HSE gives Zr6CdIn (Pm-3) (1 + 1 superlattice) a calculated electronic band gap of 0.00 eV. optB88-vdW predicts that MnCrS4 (P-6m2) (1 + 1 superlattice) has a D(E) averaged from about 0.4 eV below to about 0.4 eV above EF of 0.331 states/eV per atom, a spin polarization near the Fermi level of 63.27 % and a largest local magnetic moment (spin contribution) of 1.151 Bohr magnetons. GGA-PBEsol predicts that Pd2AlGa (P4/mmm) (2 + 2 superlattice) has a bulk modulus K of 163 GPa. GGA-PBEsol gives Ca2SnPbAsP (P4mm) (1 + 1 superlattice) a formation energy per atom of -0.71 eV per atom.